bare Al(111), ordered monolayer of the phosphonic acid C12H27O3P (R-PO(OH)2 → RPO3H* + ½ H2, R = dodecyl), 4.84 molecules per nm², 1 per cell
functional: BEEF-vdW on rev-vdW-DF2 geometries
remark: this kind of calculation missed its lab check; such changes were mostly too negative; a thicker slab binds a little more weakly
work-function modification Δϕ due to the coating: -2.04 eV

clean copper (110) surface, ordered monolayer of the amine C6H7N (R-NH2 → RNH2*, R = phenyl), 3.72 molecules/nm², 1 per cell
functional: BEEF-vdW on rev-vdW-DF2 geometries
remark: this kind of calculation missed its lab check; such changes were mostly too negative; a thicker slab binds a little more weakly
work-function modification Δϕ due to the coating: -1.52 eV

clean iridium (111) surface, ordered monolayer of the carboxylic acid C11H5F17O2 (R-COOH → RCOO* + ½ H2, R = 1H,1H,2H,2H-perfluorodecyl), 3.14 molecules/nm², 2 per cell
functional: optB88-vdW on rev-vdW-DF2 geometries
remark: this kind of calculation missed its lab check; such changes were mostly too negative; noisy by about 0.05 eV
work-function modification Δϕ due to the coating: 0.09 eV

bare rutile TiO2(110), ordered monolayer of the thiol C11H25NS (R-SH → RS* + H*, R = 11-aminoundecyl, H* on a surface anion), 3.49 molecules per nm², 2 per cell
functional: optB88-vdW on rev-vdW-DF2 geometries
remark: this kind of calculation missed its lab check; sensitive to the slab's thickness; such changes were mostly too negative; protons moved, so the layer isn't quite the equation's product
work function change upon coating (vacuum level shift, no band bending): -1.33 eV